Calculated properties

GdTa₃O₉ (space group P2₁/m); r2SCAN+rVV10; formation energy per atom: -3.34 eV/atom
Pt₁₅VSe₁₆ (space group Fmm2); r²SCAN (remark: the magnetic order is undecided); magnetization M: 0.09 μ_B/atom
B3 AlAs(110) surface; the study of adsorption in HSE06+D4 (starting from r2SCAN's structures); ΔE_ads of H (HSE06-D4): 0.69 eV
SrErF₅ (space group C2/c); r2SCAN+rVV10 (remark: 4f moments left out); magnetization M: 0.00 μ_B/atom
TlLuTe₂ (space group R3̄m); HSE; theoretical E_g (direct): 2.07 eV
LaPd₂GaSi (space group P4/nmm); r²SCAN; ρ: 7.89 g/cc; decomposition energy (negative if stable): -12 meV per atom; crystal binding energy relative to isolated atoms: 4.85 eV/atom; Fermi-level density of states: 0.66 per eV per atom
Zr₃Al₃C₅ (space group P6₃/mmc), H at an interstitial site; r²SCAN; E_bind (single H interstitial): -1.00 eV; relaxation volume of one H interstitial: 3.4 Å3; change in total magnetic moment of the cell on adding one H atom: 0.00 μ_B
ScHf₂N₃ (space group Immm); r²SCAN; theoretical E_gap: 0.00 eV
Ba₂Ge₂Se₅ (space group Pnma); r2SCAN+rVV10; magnetization M: 0.00 μ_B/atom
HfZrO (space group P2₁/c); r²SCAN; formation energy per atom: -1.96 eV/atom
CaMg₁₄FeSi₈O₃₂ (space group P1̄); r2SCAN+U (remark: the magnetic order is undecided); largest site-resolved magnetic moment: 3.49 μ_B; μ_0M: 0.08 T; energy change from FM to the most stable non-FM ordering: 0.0 meV per magnetic atom
Y₂CoRu₃ (space group R3̄m); r2SCAN+rVV10; magnetization M: 0.14 μ_B/atom
BaZn(CO₃)₂ (space group R3̄); r2SCAN+rVV10; formation energy per atom: -2.03 eV/atom
TmCuPb (space group P6₃mc); r²SCAN; V/N: 21.6 Å^3/atom
Tl₉SmTe₆(112) surface (space group I4/m); r2SCAN+rVV10; γ_surf: 0.36 J/m2
MgGa₂Al (space group Pnma); GGA-PBEsol; rigidity modulus: 19 GPa; Young modulus: 51 GPa
Si₂ON₂ (space group Cmc2₁); r²SCAN; ρ: 2.81 g/cc; decomposition energy (negative if stable): -27 meV per atom; crystal binding energy relative to isolated atoms: 6.17 eV/atom; vs expt.: density = 2.81 g/cm³ (orthorhombic, theoretical density)
Ag₄SnSe₅ (space group I4/m); r2SCANh; formation energy per atom: -0.19 eV/atom
MgCdZn2S4 (space group I-42m); r2SCAN+rVV10; electron density-of-states effective mass: 0.22 m₀; valence-band DOS effective mass: 2.33 m₀; minimum energy separation to the next conduction band for states near the CBM: 1.16 eV; effective electron mass m_n* in the direction of lowest mass: 0.22 m₀; effective electron mass m_n* in the direction of largest mass: 0.23 m₀; energy of the lowest opposite-spin conduction state above the conduction band minimum: 0.00 eV
Ta₇Nb₈IrC₁₆(132) surface (space group P1̄); r²SCAN; work function: 3.80 eV
Hf₇NbO₁₆ (space group P1); r²SCAN; formation energy per atom: -3.63 eV/atom
Li₆CdBi₅ (space group P2/m); r2SCAN+rVV10; ρ: 7.32 g/cc; decomposition energy (negative if stable): 40 meV per atom; crystal binding energy relative to isolated atoms: 2.37 eV/atom; Fermi-level density of states: 0.23 per eV per atom
SbAs3Te6 (space group P21/m); r2SCAN+rVV10; formation energy per atom: -0.03 eV/atom
Zr₃GeC(001) surface (space group Cmcm); r²SCAN; γ_surf: 2.14 J/m2